{"formula": "Ta3As", "sg": "Pm-3n", "xc": "MACE-MPA-0 (machine-learned potential)", "shear modulus (Hill average) [GPa]": 76.70, "Young's modulus (Hill average) [GPa]": 211.7, "elastic constant C11 [GPa]": 411.1, "elastic constant C12 [GPa]": 235.2, "elastic constant C44 [GPa]": 70.00, "Poisson's ratio (Hill average)": 0.380}
{"formula": "Ti2GeN", "sg": "P63/mmc, hexagonal", "xc": "PET-OMat-S (machine-learned potential)", "shear modulus (Hill average) [GPa]": 79.54, "Young's modulus (Hill average) [GPa]": 204.5, "elastic constant C11 [GPa]": 246.0, "elastic constant C12 [GPa]": 98.83, "elastic constant C13 [GPa]": 130.7, "elastic constant C33 [GPa]": 217.7}
{"formula": "ordered K0.5Rb0.5Au", "sg": "P4/mmm, tetragonal", "xc": "PET-OMAD-S (machine-learned potential)", "shear modulus (Hill average) [GPa]": 9.21, "Young's modulus (Hill average) [GPa]": 23.23, "elastic constant C11 [GPa]": 23.66, "elastic constant C12 [GPa]": 11.77, "elastic constant C13 [GPa]": 11.00, "elastic constant C33 [GPa]": 32.20}
{"formula": "IrIn2", "sg": "I4/mcm, tetragonal", "xc": "SevenNet-0 (machine-learned potential)", "shear modulus (Hill average) [GPa]": 19.07, "Young's modulus (Hill average) [GPa]": 53.50, "elastic constant C11 [GPa]": 134.9, "elastic constant C12 [GPa]": 75.27, "elastic constant C13 [GPa]": 74.15, "elastic constant C33 [GPa]": 110.4}
{"formula": "Cu2AlGaI8", "sg": "C2", "xc": "Hartree-Fock", "shear modulus (Hill average) [GPa]": 2.88, "Young's modulus (Hill average) [GPa]": 6.87, "highest zone-centre vibration of the computed cell [cm⁻¹]": 342.0, "energy of mixing from CuGaI4 and CuAlI4 in the I-4 structure [meV/atom]": -0.002, "Poisson's ratio (Hill average)": 0.192, "longitudinal speed of sound in a polycrystal [km/s]": 1.502}
{"formula": "MgCd3SeTe2S", "sg": "Pm, monoclinic", "xc": "DFT (LDA)", "shear modulus (Hill average) [GPa]": 15.40, "Young's modulus (Hill average) [GPa]": 41.91, "highest zone-centre vibration of the computed cell [cm⁻¹]": 343.7, "energy of mixing from MgCd3SeTe3 and MgCd3SeS3 in the Amm2 structure [meV/atom]": 29.15, "Poisson's ratio (Hill average)": 0.361, "longitudinal speed of sound in a polycrystal [km/s]": 3.664}
{"formula": "Ca3Mg2Cu2As4", "sg": "P-3m1, trigonal", "xc": "PET-OMat-S (machine-learned potential)", "shear modulus (Hill average) [GPa]": 39.61, "Young's modulus (Hill average) [GPa]": 96.32, "elastic constant C11 [GPa]": 125.9, "elastic constant C12 [GPa]": 37.56, "elastic constant C13 [GPa]": 27.03, "elastic constant C33 [GPa]": 85.00}
{"formula": "La2Pd2Si", "sg": "Immm, orthorhombic", "xc": "PET-OMAD-S (machine-learned potential)", "shear modulus (Hill average) [GPa]": 21.34, "Young's modulus (Hill average) [GPa]": 59.49, "Poisson's ratio (Hill average)": 0.394, "longitudinal speed of sound in a polycrystal [km/s]": 3.903, "transverse speed of sound in a polycrystal [km/s]": 1.634, "elastic Debye temperature [K]": 197.7}
{"formula": "AlIn2Ga2As5", "sg": "Cm, monoclinic", "xc": "PET-OMAD-S (machine-learned potential)", "shear modulus (Hill average) [GPa]": 29.75, "Young's modulus (Hill average) [GPa]": 76.41, "highest zone-centre vibration of the computed cell [cm⁻¹]": 341.1, "energy of mixing from Al3Ga2As5 and In3Ga2As5 in the Imm2 structure [meV/atom]": 2.275, "Poisson's ratio (Hill average)": 0.284, "Vickers hardness (empirical estimate) [GPa]": 4.492}
{"formula": "LiYPdSn", "sg": "F-43m", "xc": "BEEF-vdW", "shear modulus (Hill average) [GPa]": 38.23, "Young's modulus (Hill average) [GPa]": 98.64, "elastic constant C11 [GPa]": 113.7, "elastic constant C12 [GPa]": 60.65, "elastic constant C44 [GPa]": 48.85}
{"formula": "LaAuS2", "sg": "P21/m, monoclinic", "xc": "PET-OMat-S (machine-learned potential)", "shear modulus (Hill average) [GPa]": 8.24, "Young's modulus (Hill average) [GPa]": 23.27, "Poisson's ratio (Hill average)": 0.412, "longitudinal speed of sound in a polycrystal [km/s]": 3.245, "transverse speed of sound in a polycrystal [km/s]": 1.252, "elastic Debye temperature [K]": 133.7}
{"formula": "CsNaAsH", "sg": "P3m1, trigonal", "xc": "PET-OMat-S (machine-learned potential)", "shear modulus (Hill average) [GPa]": 7.07, "Young's modulus (Hill average) [GPa]": 17.78, "elastic constant C11 [GPa]": 28.87, "elastic constant C12 [GPa]": 11.43, "elastic constant C13 [GPa]": 6.01, "elastic constant C33 [GPa]": 14.10}